Relaxed structures from a DFT study of interstitial H in amorphous In-Mg-Zn oxide (In:Mg:Zn = 3:1:2)

They can include metastable forms and reference structures, such as a clean host or a free molecule. Learned potentials proposed many of the starting structures, and made any amorphous part.

A periodic cell (In36Mg12O90Zn24), relaxed in r2SCAN:
162
Lattice="12.8256 0 0 0 12.8256 0 0 0 12.8256" pbc="T T T"
Zn 2.131 3.033 0.249
O 4.434 11.804 0.327
O 9.786 11.578 0.464
O 11.8 7.877 0.636
In 11.037 5.849 0.836
Mg 0.436 0.072 0.991
In 3.308 5.713 0.952
In 10.82 9.746 0.989
Zn 6.498 5.599 1.104
O 7.6 7.3 1.139
In 5.935 8.564 1.118
O 2.185 1.345 1.241
O 12.566 10.867 1.219
O 10.378 3.813 1.385
O 7.263 10.354 1.447
O 7.537 4.023 1.481
O 6.966 0.475 1.618
O 4.927 6.77 1.677
In 9.742 0.646 1.83
In 12.277 3.155 1.793
Zn 0.631 7.401 1.759
O 1.793 9.174 1.806
O 2.758 3.886 2.043
In 5.608 11.695 2.137
O 11.921 1.075 2.172
Zn 6.905 2.292 2.346
O 12.547 5.455 2.311
O 9.872 6.16 2.721
O 2.248 6.587 2.693
Zn 8.627 7.599 2.749
O 9.806 9.198 2.727
O 4.914 9.508 2.671
In 3.505 1.866 2.864
O 8.837 2.107 3.124
In 3.213 8.355 3.131
In 9.015 4.211 3.219
In 0.536 10.226 3.19
O 5.313 2.66 3.272
In 8.514 10.693 3.349
O 1.345 12.152 3.253
O 12.4 8.286 3.43
O 4.295 12.687 3.36
In 1.611 4.785 3.558
O 9.655 12.349 3.575
O 0.188 3.059 3.768
In 0.403 0.986 4.024
In 11.502 6.411 4.123
O 6.603 10.961 4.113
O 7.513 7.522 4.406
O 7.426 4.081 4.64
In 5.99 8.929 4.551
Mg 10.921 9.206 4.553
Mg 8.944 0.957 4.691
O 2.455 1.53 4.715
O 2.335 9.668 4.711
O 4.373 7.606 4.754
In 2.931 12.144 4.804
O 10.306 4.546 4.93
Mg 6.153 2.585 4.992
O 12.127 10.683 4.951
O 0.248 5.417 5.098
O 2.894 4.551 5.231
Zn 12.006 3.683 5.307
Zn 7.071 5.764 5.341
O 9.142 9.871 5.267
O 7.145 0.907 5.508
Mg 4.218 5.922 5.701
O 10.838 7.603 5.788
O 12.494 0.791 5.929
Zn 8.908 7.956 5.976
In 6.218 11.775 5.981
Zn 11.235 12.067 6.048
Zn 0.762 10.034 6.118
Zn 3.438 8.737 6.162
Mg 3.104 2.825 6.29
O 9.894 0.934 6.433
O 5.487 9.655 6.453
O 1.74 11.675 6.476
O 5.064 2.761 6.575
O 4.338 12.307 6.586
In 1.5 5.391 6.729
O 8.379 6.164 6.742
O 5.763 5.67 6.925
In 9.627 4.536 7.014
O 3.024 6.824 7.06
Zn 9.062 10.413 7.136
O 11.573 3.563 7.197
Zn 1.055 0.448 7.361
In 8.042 1.135 7.455
Zn 11.418 1.639 7.473
O 7.667 11.725 7.462
O 0.243 8.99 7.623
Zn 4.63 1.187 7.717
Mg 11.519 7.505 7.74
O 2.713 1.413 7.798
Mg 6.154 3.824 7.785
O 8.394 8.678 7.84
O 10.812 11.154 7.771
O 8.152 3.283 7.995
O 2.554 4.109 7.991
O 3.096 9.312 8.006
O 0.232 6.308 8.051
In 3.098 11.395 8.141
In 7.221 6.943 8.271
Zn 1.664 7.832 8.379
Zn 5.053 9.202 8.355
O 6.238 1.017 8.689
Mg 12.156 4.723 8.726
In 3.904 5.745 8.749
O 10.424 5.689 8.651
O 12.818 1.319 8.783
Mg 1.811 2.597 9.187
O 5.361 7.464 9.182
In 12.447 10.271 9.19
O 1.333 11.576 9.23
O 8.869 0.706 9.421
O 5.255 4.353 9.427
O 4.994 10.939 9.416
Zn 10.017 12.011 9.364
O 11.041 8.588 9.461
In 6.976 12.018 9.459
Mg 9.095 8.852 9.719
Mg 8.623 2.587 9.894
O 2.357 6.635 9.911
O 0.425 3.808 10.04
O 8.569 10.71 10.131
O 7.999 7.223 10.268
Zn 10.147 5.39 10.511
O 11.552 11.73 10.535
In 0.573 0.196 10.578
O 10.171 3.397 10.827
O 2.238 1.554 10.863
Zn 6.091 7.209 11.008
O 0.623 9.167 11.059
Zn 12.028 2.871 11.324
In 1.173 5.256 11.337
Zn 2.42 7.94 11.266
In 11.739 8.018 11.337
O 7.31 2.905 11.366
In 5.222 3.77 11.402
O 11.921 5.965 11.408
In 4.888 10.603 11.518
O 6.688 12.015 11.557
O 6.302 9.052 11.921
O 3.338 9.358 12.03
Zn 10.617 12.821 11.976
O 12.192 1.085 12.142
O 3.152 4.368 12.054
O 5.785 5.672 12.099
O 9.639 8.931 12.097
Zn 8.494 7.319 12.23
O 9.39 5.628 12.315
In 8.149 10.569 12.27
O 1.566 12.107 12.316
In 3.297 0.567 12.385
In 6.888 1.07 12.44
O 4.943 1.919 12.382
In 8.927 3.53 12.678
O 1.748 6.747 12.744
O 9.139 1.332 12.755
O 0.305 3.724 12.824
In 1.491 10.133 12.794

A periodic cell (HIn36Mg12O90Zn24, charge +1), relaxed in r2SCAN:
163
Lattice="12.8256 0 0 0 12.8256 0 0 0 12.8256" pbc="T T T"
In 1.726 10.068 0.068
Zn 2.059 3.022 0.171
O 4.411 11.769 0.261
O 9.818 11.65 0.492
O 11.763 7.708 0.703
Zn 6.415 5.606 0.949
In 3.122 5.703 0.917
In 5.875 8.584 0.978
In 10.855 9.729 0.97
O 2.109 1.323 1.218
In 11.026 5.703 1.167
O 7.516 7.288 1.171
In 12.17 2.604 1.271
O 12.64 10.663 1.282
Mg 0.548 12.561 1.263
O 10.382 3.678 1.399
O 7.479 4.052 1.414
O 7.248 10.389 1.43
O 6.923 0.505 1.485
O 4.808 6.784 1.473
In 9.542 0.566 1.794
O 1.784 9.046 1.841
O 2.747 3.856 1.945
O 11.775 0.72 2.064
Zn 0.498 7.45 2.097
In 5.612 11.705 2.1
Zn 6.785 2.321 2.224
O 12.512 5.664 2.595
O 4.957 9.48 2.598
O 2.228 6.494 2.731
O 9.809 9.126 2.703
In 3.464 1.857 2.781
Zn 8.583 7.538 2.76
O 9.781 6.053 2.917
In 3.305 8.269 2.992
O 8.663 2.078 3.053
O 0.143 2.929 3.193
O 1.294 12.137 3.177
O 4.206 12.678 3.211
O 5.257 2.657 3.262
In 8.922 4.128 3.283
In 8.49 10.61 3.33
In 1.405 4.6 3.445
In 0.596 10.174 3.368
O 9.505 12.334 3.6
O 12.467 8.326 3.67
In 0.398 1.026 3.887
O 6.576 10.997 4.058
O 7.394 7.483 4.341
In 11.439 6.152 4.399
In 5.948 8.971 4.529
Mg 10.909 9.178 4.545
O 2.506 9.828 4.502
Mg 8.806 0.981 4.624
O 2.435 1.453 4.656
O 7.368 4.082 4.737
In 2.934 12.033 4.732
O 4.301 7.701 4.769
O 11.934 10.869 4.92
Mg 6.126 2.543 4.961
O 10.254 4.292 5.009
O 2.746 4.49 5.118
O 0.069 4.841 5.228
Zn 6.835 5.794 5.334
O 9.088 9.775 5.258
O 7.087 0.888 5.533
Mg 3.972 5.932 5.457
Zn 11.793 3.175 5.607
O 12.473 1.279 5.793
O 10.783 7.536 5.799
Zn 8.842 7.904 5.797
Zn 11.064 12.431 5.834
Mg 3.127 2.751 5.979
Zn 3.104 8.779 6.021
In 6.339 11.723 5.997
O 9.877 1.107 6.26
O 1.551 11.725 6.431
O 4.981 2.608 6.531
O 6.013 9.637 6.49
O 4.354 12.142 6.451
Zn 0.037 10.487 6.568
In 1.383 5.238 6.736
O 5.412 5.515 6.702
O 8.195 6.227 6.666
O 2.841 6.775 6.923
In 9.445 4.522 6.973
Zn 9.305 10.405 7.102
Zn 0.939 0.57 7.182
In 8.091 1.157 7.42
O 11.254 3.549 7.549
O 7.887 11.734 7.452
Zn 4.691 1.038 7.647
O 11.016 11.348 7.587
O 2.406 3.614 7.738
Mg 5.991 3.83 7.667
O 0.16 9.051 7.787
O 3.198 9.336 7.844
Mg 11.311 7.667 7.878
O 7.96 3.333 7.965
O 0.119 6.318 7.952
O 2.795 0.908 8.077
Zn 11.11 1.688 8.068
O 9.287 8.692 8.051
In 2.986 11.477 8.081
H 3.253 3.847 8.188
Zn 5.165 9.246 8.162
Zn 1.586 7.779 8.257
In 4.32 6.221 8.482
In 8.058 7.07 8.506
O 10.065 5.893 8.631
O 6.349 0.886 8.663
O 0.022 1.172 8.778
Mg 11.965 4.9 8.881
O 5.89 7.562 9.002
O 9.488 1.061 9.108
Mg 1.738 2.3 9.183
O 4.812 4.294 9.195
Zn 10.196 12.047 9.259
O 5.042 10.867 9.363
In 6.977 11.833 9.368
O 1.468 11.461 9.503
In 12.684 10.158 9.597
O 2.607 6.715 9.7
Mg 8.648 2.728 9.807
O 0.502 3.73 9.809
O 11.342 8.555 9.907
Mg 9.486 9.06 10.124
O 8.745 10.908 10.142
O 8.34 7.34 10.514
Zn 10.055 5.618 10.585
O 11.591 11.759 10.625
In 0.558 0.174 10.697
O 10.119 3.597 10.782
O 12.08 5.815 10.777
O 2.126 1.607 11.014
In 1.371 5.139 11.048
Zn 6.34 7.311 10.951
O 7.286 2.981 11.242
Zn 12.004 3.079 11.152
In 5.164 3.827 11.226
Zn 2.685 7.885 11.201
O 0.95 9.107 11.179
In 4.922 10.601 11.448
In 12.338 7.665 11.544
O 6.69 12.05 11.466
O 6.42 9.126 11.835
O 5.92 5.691 11.86
Zn 10.602 0.092 11.992
O 3.174 4.366 11.994
O 12.081 1.333 12.082
O 4.902 1.947 12.231
O 9.565 9.119 12.232
O 3.594 9.189 12.202
In 6.844 1.14 12.302
In 8.144 10.715 12.326
In 3.281 0.557 12.41
O 1.543 12.047 12.419
O 9.574 5.708 12.484
O 1.663 6.692 12.461
Zn 8.698 7.421 12.491
O 9.072 1.377 12.669
In 8.909 3.585 12.651
O 0.271 3.886 12.73

A periodic cell (HIn36Mg12O90Zn24, charge +1), relaxed in HSE06:
163
Lattice="12.8256 0 0 0 12.8256 0 0 0 12.8256" pbc="T T T"
In 1.713 10.084 0.061
Zn 2.103 3.069 0.243
O 4.434 11.8 0.239
O 9.814 11.65 0.499
O 11.745 7.696 0.704
Zn 6.442 5.599 0.918
In 3.14 5.736 0.916
In 5.919 8.57 1.016
In 10.845 9.73 0.981
O 2.176 1.343 1.208
In 12.17 2.603 1.233
In 11.004 5.715 1.211
O 7.55 7.28 1.176
O 12.614 10.673 1.288
Mg 0.533 12.561 1.264
O 10.406 3.688 1.392
O 7.505 4.045 1.414
O 4.843 6.772 1.428
O 7.245 10.401 1.44
O 6.888 0.522 1.476
In 9.562 0.567 1.803
O 1.777 9.09 1.839
O 2.795 3.904 1.966
O 11.775 0.743 2.058
Zn 0.486 7.479 2.117
In 5.611 11.713 2.091
Zn 6.792 2.33 2.228
O 12.498 5.69 2.63
O 4.965 9.459 2.602
O 2.231 6.535 2.711
O 9.793 9.128 2.701
In 3.487 1.839 2.787
Zn 8.586 7.528 2.784
O 9.769 6.027 2.95
In 3.275 8.323 3.005
O 8.677 2.076 3.059
O 0.223 2.936 3.099
O 1.276 12.168 3.182
O 4.197 12.654 3.21
O 5.262 2.633 3.279
In 8.91 4.115 3.305
In 8.488 10.609 3.344
In 1.415 4.628 3.424
In 0.576 10.212 3.367
O 9.483 12.337 3.592
O 12.477 8.373 3.665
In 0.417 1.073 3.868
O 6.578 10.984 4.064
In 11.424 6.1 4.433
O 7.388 7.486 4.362
In 5.944 8.966 4.533
Mg 10.912 9.17 4.54
O 2.499 9.858 4.494
Mg 8.784 0.974 4.623
O 2.448 1.467 4.648
O 7.354 4.082 4.728
In 2.923 12.042 4.731
O 4.279 7.723 4.763
O 11.922 10.869 4.92
Mg 6.131 2.541 4.971
O 10.231 4.286 5.049
O 2.744 4.527 5.098
O 0.068 4.792 5.226
O 9.093 9.761 5.253
Zn 6.837 5.79 5.355
O 7.076 0.88 5.542
Mg 3.964 5.962 5.463
Zn 11.762 3.161 5.661
O 12.467 1.286 5.757
O 10.791 7.519 5.785
Zn 8.85 7.894 5.817
Zn 11.052 12.441 5.815
Mg 3.146 2.787 5.937
Zn 3.117 8.816 6.016
In 6.321 11.717 5.994
O 9.858 1.113 6.251
O 1.531 11.729 6.423
O 4.34 12.135 6.443
O 4.977 2.61 6.529
O 5.977 9.642 6.478
Zn -0.001 10.5 6.591
In 1.388 5.236 6.712
O 5.394 5.512 6.698
O 8.191 6.215 6.7
O 2.836 6.77 6.931
In 9.434 4.517 7.014
Zn 9.288 10.401 7.096
Zn 0.934 0.588 7.159
In 8.084 1.144 7.42
O 7.863 11.724 7.447
Zn 4.683 1.032 7.632
O 11.234 3.545 7.583
O 10.995 11.356 7.566
O 2.395 3.6 7.699
Mg 5.981 3.83 7.665
O 0.143 9.053 7.81
O 3.194 9.36 7.836
O 0.113 6.309 7.909
Mg 11.31 7.666 7.884
O 7.952 3.322 7.973
O 9.289 8.675 8.039
O 2.787 0.884 8.068
Zn 11.1 1.685 8.106
In 2.946 11.48 8.064
H 3.232 3.833 8.155
Zn 1.575 7.767 8.243
Zn 5.161 9.254 8.173
In 4.314 6.212 8.483
In 8.069 7.068 8.527
O 6.349 0.867 8.649
O 10.058 5.882 8.654
O 0.021 1.166 8.772
Mg 11.998 4.903 8.874
O 5.879 7.547 8.991
O 9.475 1.05 9.104
Mg 1.742 2.281 9.17
O 4.806 4.292 9.191
Zn 10.19 12.028 9.254
O 5.076 10.85 9.392
In 6.977 11.831 9.372
O 1.453 11.433 9.502
In 12.675 10.137 9.625
O 2.608 6.717 9.691
Mg 8.65 2.713 9.816
O 0.537 3.734 9.8
O 11.328 8.544 9.927
Mg 9.48 9.062 10.13
O 8.739 10.899 10.134
O 8.315 7.379 10.515
Zn 10.102 5.568 10.597
O 11.595 11.759 10.611
In 0.57 0.155 10.686
O 10.134 3.564 10.795
O 12.117 5.812 10.756
Zn 6.326 7.318 10.947
O 2.145 1.547 10.961
Zn 12.042 3.062 11.136
In 1.394 5.122 11.061
In 5.171 3.823 11.213
Zn 2.648 7.897 11.191
O 0.901 9.101 11.213
O 7.309 2.962 11.257
In 4.933 10.597 11.463
O 6.723 12.051 11.471
In 12.318 7.645 11.555
O 5.957 5.664 11.829
O 6.396 9.115 11.875
Zn 10.617 0.083 12.005
O 3.196 4.377 12.003
O 12.098 1.321 12.076
O 3.545 9.237 12.149
O 4.911 1.947 12.183
O 9.562 9.132 12.246
In 6.842 1.136 12.302
In 8.147 10.717 12.338
In 3.284 0.567 12.388
O 1.537 12.057 12.436
O 9.602 5.703 12.483
O 1.675 6.679 12.454
Zn 8.715 7.413 12.477
O 9.082 1.375 12.702
In 8.928 3.567 12.66
O 0.31 3.864 12.714

A periodic cell (HIn36Mg12O90Zn24, charge +1), relaxed in r2SCAN:
163
Lattice="12.8256 0 0 0 12.8256 0 0 0 12.8256" pbc="T T T"
In 1.618 10.014 0.029
Zn 2.025 2.991 0.09
O 4.432 11.786 0.296
O 9.814 11.628 0.508
O 11.791 7.728 0.649
In 3.153 5.673 0.816
Zn 6.448 5.595 1
In 10.844 9.713 0.982
In 11.056 5.704 1.145
In 5.99 8.61 1.057
O 2.101 1.288 1.211
In 12.161 2.598 1.229
O 7.558 7.254 1.22
O 12.656 10.639 1.252
Mg 0.601 12.541 1.272
O 10.382 3.679 1.403
O 7.495 4.032 1.449
O 6.949 0.506 1.517
O 4.783 6.849 1.501
O 7.269 10.385 1.454
In 9.529 0.552 1.815
O 2.781 3.833 1.865
O 1.856 9.093 1.894
O 11.789 0.7 2.024
Zn 0.509 7.463 2.065
In 5.63 11.721 2.13
Zn 6.82 2.31 2.286
O 12.522 5.681 2.569
O 2.21 6.449 2.609
O 4.957 9.497 2.633
In 3.48 1.857 2.728
O 9.825 9.12 2.733
Zn 8.621 7.531 2.827
In 3.415 8.103 2.815
O 9.808 6.044 2.914
O 8.709 2.053 3.125
O 0.175 2.931 3.109
O 1.294 12.133 3.174
O 4.202 12.671 3.222
O 5.27 2.613 3.31
In 8.96 4.115 3.288
In 1.429 4.588 3.389
In 0.61 10.171 3.35
In 8.516 10.594 3.387
O 12.457 8.334 3.638
O 9.553 12.3 3.581
In 0.366 1.031 3.826
O 6.596 11.007 4.079
In 11.469 6.161 4.385
O 7.374 7.53 4.369
O 2.43 1.489 4.59
In 5.909 9 4.563
Mg 10.968 9.195 4.638
Mg 8.956 0.923 4.692
O 7.375 4.1 4.707
O 4.191 7.763 4.75
In 2.93 12.137 4.782
O 2.215 9.987 4.868
Mg 6.201 2.523 4.987
O 10.267 4.287 5.018
O 2.806 4.53 5.039
O 12.056 10.829 5.06
O 0.094 4.834 5.158
Zn 6.845 5.802 5.314
O 9.14 9.806 5.313
Mg 3.955 5.977 5.485
O 7.197 0.9 5.56
Zn 11.82 3.195 5.595
O 12.423 1.308 5.704
Mg 3.224 2.8 5.839
O 10.774 7.516 5.801
Zn 8.832 7.942 5.879
In 6.355 11.769 6.006
Zn 3.114 8.758 6.075
Zn 11.262 12.301 6.077
Zn 0.67 10.363 6.325
O 9.961 0.919 6.387
O 4.411 12.286 6.448
O 5.03 2.627 6.548
O 5.948 9.676 6.504
O 1.636 12.084 6.562
O 5.423 5.561 6.692
O 8.193 6.202 6.661
In 1.382 4.971 6.75
Zn 1.099 1.116 6.989
In 9.467 4.517 6.972
O 2.801 6.662 6.969
Zn 9.285 10.416 7.175
O 1.902 2.994 7.301
In 8.152 1.142 7.467
O 7.857 11.728 7.501
O 11.255 3.498 7.55
Mg 6.034 3.88 7.652
O 0.227 9.039 7.667
Zn 4.772 1.183 7.807
Mg 11.31 7.57 7.81
O 0.101 6.213 7.856
O 3.216 9.421 7.861
O 10.979 11.241 7.863
O 7.988 3.336 7.955
O 9.101 8.656 8.016
Zn 11.173 1.64 8.104
In 3.152 11.562 8.096
Zn 1.49 7.651 8.198
Zn 5.165 9.224 8.2
In 4.275 6.15 8.504
In 7.955 6.995 8.51
O 3.122 0.771 8.636
O 10.068 5.883 8.609
H 0.87 12.241 8.686
O 6.469 0.959 8.773
O 0.107 1.076 8.777
Mg 11.964 4.857 8.861
O 5.825 7.534 9.042
O 9.524 1.101 9.182
Mg 1.845 2.295 9.224
O 4.993 4.346 9.248
O 1.245 11.552 9.286
In 12.415 10.2 9.352
O 5.056 10.853 9.403
In 6.95 11.85 9.408
Zn 10.099 12.093 9.405
O 2.54 6.686 9.679
Mg 8.618 2.744 9.818
O 0.551 3.741 9.789
O 11.24 8.51 9.764
Mg 9.386 9.005 10.074
O 8.695 10.866 10.176
O 8.287 7.277 10.519
Zn 10.041 5.622 10.56
O 12.075 5.847 10.731
O 11.566 11.783 10.704
In 0.477 0.242 10.814
O 10.109 3.617 10.776
In 1.353 5.191 11.036
Zn 6.285 7.283 10.99
O 0.832 9.195 11.046
Zn 12.004 3.153 11.136
Zn 2.596 7.954 11.087
O 2.032 1.686 11.155
O 7.293 2.997 11.291
In 5.19 3.822 11.251
In 12.256 7.733 11.449
In 4.921 10.599 11.496
O 6.691 12.046 11.512
O 3.167 4.368 11.925
O 6.393 9.098 11.879
Zn 10.556 0.117 12.025
O 5.86 5.698 11.965
O 12.004 1.412 12.091
O 3.477 9.255 12.095
O 4.899 1.942 12.248
O 9.569 9.086 12.212
In 6.841 1.141 12.333
In 8.156 10.703 12.337
In 3.286 0.544 12.407
O 1.69 6.753 12.431
O 1.549 12.023 12.368
O 9.594 5.706 12.478
Zn 8.695 7.398 12.496
O 9.06 1.373 12.696
In 8.92 3.587 12.663
O 0.248 3.942 12.716

A periodic cell (HIn36Mg12O90Zn24, charge +1), relaxed in HSE06:
163
Lattice="12.8256 0 0 0 12.8256 0 0 0 12.8256" pbc="T T T"
In 1.611 10.025 0.03
Zn 2.05 2.993 0.098
O 4.457 11.803 0.272
O 9.816 11.628 0.517
O 11.775 7.72 0.644
In 3.148 5.669 0.812
Zn 6.464 5.592 0.979
In 10.844 9.714 0.99
In 6.009 8.608 1.066
O 2.147 1.293 1.203
In 12.161 2.607 1.213
In 11.028 5.72 1.183
O 7.563 7.253 1.221
O 12.651 10.64 1.251
Mg 0.599 12.549 1.274
O 10.397 3.691 1.399
O 6.916 0.522 1.509
O 7.511 4.029 1.45
O 4.77 6.858 1.472
O 7.26 10.396 1.452
In 9.55 0.558 1.825
O 2.8 3.848 1.874
O 1.868 9.113 1.893
O 11.791 0.722 2.019
Zn 0.496 7.478 2.086
In 5.629 11.73 2.123
Zn 6.822 2.316 2.293
O 12.499 5.7 2.599
O 2.198 6.457 2.592
O 4.97 9.474 2.631
In 3.488 1.851 2.733
O 9.806 9.125 2.72
Zn 8.616 7.527 2.838
In 3.419 8.095 2.785
O 9.789 6.026 2.942
O 8.721 2.053 3.129
O 0.221 2.933 3.058
O 1.275 12.158 3.176
O 4.191 12.651 3.215
O 5.268 2.591 3.321
In 8.944 4.105 3.308
In 0.618 10.194 3.346
In 1.43 4.599 3.377
In 8.518 10.594 3.396
O 12.461 8.383 3.623
O 9.53 12.305 3.574
In 0.375 1.06 3.816
O 6.603 10.994 4.079
In 11.447 6.117 4.412
O 7.373 7.534 4.386
In 5.907 8.991 4.55
O 2.438 1.497 4.583
Mg 10.979 9.194 4.637
Mg 8.935 0.918 4.692
O 7.356 4.099 4.694
O 4.173 7.768 4.731
In 2.924 12.153 4.78
O 2.211 10.03 4.866
Mg 6.193 2.522 4.995
O 2.794 4.545 5.032
O 10.242 4.286 5.051
O 12.054 10.832 5.061
O 0.086 4.803 5.156
Zn 6.846 5.796 5.334
O 9.152 9.798 5.307
Mg 3.939 5.992 5.493
O 7.185 0.895 5.569
Zn 11.796 3.189 5.631
O 12.415 1.313 5.68
Mg 3.223 2.814 5.832
O 10.787 7.505 5.792
Zn 8.846 7.933 5.89
In 6.339 11.761 5.997
Zn 3.16 8.825 6.05
Zn 11.255 12.302 6.071
Zn 0.664 10.369 6.323
O 9.945 0.915 6.38
O 4.407 12.287 6.439
O 5.889 9.679 6.474
O 5.022 2.632 6.551
O 1.632 12.099 6.558
In 1.383 4.966 6.734
O 5.408 5.556 6.685
O 8.191 6.191 6.691
Zn 1.084 1.125 6.982
In 9.461 4.514 7.011
O 2.803 6.633 6.987
Zn 9.275 10.412 7.173
O 1.899 2.998 7.293
In 8.148 1.129 7.465
O 7.831 11.713 7.493
O 11.243 3.497 7.575
Mg 6.03 3.882 7.648
O 0.231 9.04 7.68
Zn 4.78 1.177 7.804
O 0.1 6.203 7.829
Mg 11.319 7.567 7.814
O 3.218 9.454 7.846
O 10.973 11.233 7.862
O 7.986 3.325 7.96
O 9.099 8.646 8.011
Zn 11.165 1.641 8.131
In 3.132 11.577 8.078
Zn 1.492 7.634 8.183
Zn 5.163 9.235 8.206
In 4.275 6.139 8.505
In 7.963 7.001 8.523
O 3.128 0.763 8.632
O 10.07 5.879 8.624
H 0.849 12.249 8.697
O 6.479 0.942 8.767
O 0.107 1.071 8.778
Mg 11.988 4.861 8.858
O 5.823 7.524 9.027
O 9.516 1.09 9.177
Mg 1.843 2.279 9.219
O 5.006 4.351 9.249
O 1.228 11.551 9.28
In 12.41 10.196 9.356
O 5.082 10.846 9.421
In 6.955 11.847 9.411
Zn 10.098 12.077 9.404
O 2.55 6.687 9.679
Mg 8.618 2.729 9.826
O 0.571 3.746 9.788
O 11.236 8.515 9.775
Mg 9.385 9.007 10.079
O 8.69 10.859 10.175
O 8.274 7.297 10.518
Zn 10.073 5.592 10.572
O 12.101 5.853 10.718
O 11.572 11.791 10.696
In 0.485 0.233 10.821
O 10.114 3.597 10.79
In 1.373 5.185 11.034
Zn 6.277 7.281 10.982
O 2.04 1.659 11.142
Zn 12.027 3.148 11.135
Zn 2.57 7.961 11.09
O 0.803 9.192 11.071
In 5.199 3.816 11.241
O 7.311 2.981 11.306
In 12.246 7.725 11.454
In 4.932 10.593 11.5
O 6.72 12.047 11.513
O 3.183 4.369 11.926
O 6.372 9.086 11.896
Zn 10.573 0.114 12.043
O 5.879 5.678 11.95
O 12.02 1.405 12.091
O 3.448 9.296 12.058
O 4.907 1.935 12.202
O 9.564 9.099 12.226
In 6.839 1.135 12.334
In 8.164 10.71 12.347
In 3.295 0.543 12.398
O 1.702 6.734 12.422
O 1.548 12.028 12.382
O 9.608 5.705 12.483
Zn 8.702 7.397 12.489
O 9.067 1.371 12.727
In 8.932 3.573 12.673
O 0.276 3.922 12.707

A periodic cell (HIn36Mg12O90Zn24, charge +1), relaxed in r2SCAN:
163
Lattice="12.8256 0 0 0 12.8256 0 0 0 12.8256" pbc="T T T"
Zn 2.08 3.043 0.124
O 4.461 11.826 0.347
O 9.78 11.6 0.547
O 11.752 7.753 0.631
In 3.304 5.723 0.95
In 10.825 9.703 0.987
Zn 6.518 5.586 1.082
In 11.078 5.739 1.106
O 2.096 1.356 1.246
O 7.676 7.268 1.207
In 6.026 8.553 1.156
Mg 0.551 12.599 1.236
In 12.202 2.659 1.285
O 12.6 10.698 1.266
O 10.416 3.725 1.418
O 7.58 4.033 1.462
O 7.308 10.365 1.514
O 7.05 0.484 1.601
O 4.973 6.769 1.619
In 9.561 0.565 1.849
Zn 0.664 7.415 1.82
O 1.832 9.121 1.824
O 2.823 3.872 1.932
O 11.789 0.762 2.063
In 5.661 11.705 2.157
Zn 6.888 2.34 2.311
O 12.627 5.708 2.458
In 3.553 1.897 2.714
O 2.335 6.546 2.72
O 4.991 9.492 2.687
Zn 8.687 7.534 2.84
O 9.851 9.156 2.767
O 9.906 6.066 2.948
O 8.764 2.081 3.129
In 3.29 8.332 3.088
O 1.318 12.153 3.138
O 0.174 3.028 3.206
O 5.323 2.667 3.284
In 9.056 4.139 3.33
In 0.63 10.171 3.29
O 4.287 12.719 3.258
In 1.528 4.687 3.431
In 8.559 10.632 3.435
O 12.495 8.306 3.583
O 9.635 12.364 3.711
In 0.522 1.108 3.792
O 6.648 11.002 4.149
In 11.632 6.329 4.292
O 7.509 7.558 4.446
O 2.501 1.527 4.576
In 5.999 8.964 4.582
Mg 10.988 9.186 4.585
O 2.508 9.938 4.555
Mg 8.794 1.004 4.706
O 7.386 4.113 4.656
In 2.933 12.133 4.731
O 4.301 7.736 4.859
O 12.05 10.836 4.899
Mg 6.139 2.619 5.011
O 10.3 4.238 5.103
O 2.919 4.609 5.101
O 0.162 4.971 5.127
O 9.228 9.878 5.338
Zn 11.079 12.449 5.254
Zn 11.945 3.238 5.421
Zn 7.038 5.791 5.378
O 7.076 0.953 5.583
O 12.38 1.283 5.601
Mg 4.137 6 5.698
O 10.864 7.576 5.807
Mg 3.178 2.84 5.885
Zn 8.942 7.986 5.997
In 6.199 11.801 6.021
Zn 3.431 9.098 6.054
O 9.871 0.781 6.342
Zn 0.351 10.527 6.441
O 1.544 12.029 6.441
O 5.53 9.719 6.476
O 4.278 12.324 6.491
O 5.001 2.752 6.596
In 1.439 5.049 6.748
O 8.377 6.182 6.726
O 5.719 5.722 6.964
Zn 1.033 1.058 7.068
In 9.63 4.517 7.087
O 2.948 6.546 7.16
Zn 9.241 10.531 7.179
O 1.805 3.055 7.277
In 8.061 1.121 7.483
O 11.63 3.59 7.511
O 7.696 11.721 7.493
O 0.165 9.095 7.642
Zn 4.649 1.199 7.758
Mg 6.101 3.864 7.781
Mg 11.496 7.556 7.756
Zn 11.071 0.587 7.933
O 0.265 6.347 7.866
O 8.598 8.739 7.901
O 3.031 9.422 7.89
H 11.934 2.787 7.988
O 8.098 3.296 8
O 10.889 11.327 7.995
Zn 1.644 7.81 8.152
In 2.874 11.61 8.155
In 7.41 7.045 8.311
Zn 4.968 9.305 8.334
O 2.887 0.882 8.419
O 10.366 5.831 8.582
O 6.323 0.983 8.74
O 12.713 1.217 8.73
In 4.159 6.058 8.783
Mg 12.176 5.023 8.936
O 9.353 0.876 9.203
Mg 1.83 2.416 9.216
O 5.551 7.631 9.206
O 5.006 4.279 9.357
In 12.44 10.254 9.378
In 6.845 11.893 9.429
O 4.945 10.924 9.469
O 1.286 11.465 9.483
O 11.082 8.605 9.567
Zn 9.937 11.895 9.691
O 2.443 6.694 9.844
Mg 9.173 8.88 9.837
Mg 8.688 2.618 9.863
O 0.613 3.831 9.89
O 8.496 10.708 10.181
O 8.161 7.17 10.332
Zn 10.04 5.533 10.46
In 0.535 0.208 10.675
O 10.156 3.543 10.782
O 12.096 5.946 10.807
O 11.535 11.768 10.789
O 2.095 1.675 11.096
Zn 12.062 3.076 11.124
Zn 6.249 7.278 11.069
O 0.644 9.119 11.127
In 1.309 5.286 11.246
Zn 2.44 7.965 11.226
O 7.326 2.927 11.319
In 5.217 3.79 11.372
In 11.841 7.875 11.375
In 4.885 10.6 11.56
O 6.699 12.051 11.55
O 3.209 4.413 12.016
O 5.93 5.664 12.018
O 6.363 9.09 11.966
Zn 10.644 0.129 12.115
O 12.126 1.372 12.126
O 9.615 9.011 12.129
O 3.375 9.332 12.069
In 8.136 10.624 12.347
In 3.266 0.554 12.441
In 6.875 1.113 12.412
O 4.925 1.936 12.397
O 9.621 5.692 12.392
Zn 8.646 7.337 12.36
O 1.533 12.081 12.4
O 9.126 1.371 12.733
In 8.963 3.582 12.663
O 0.272 3.937 12.737
O 1.76 6.765 12.708
In 1.517 10.073 12.813
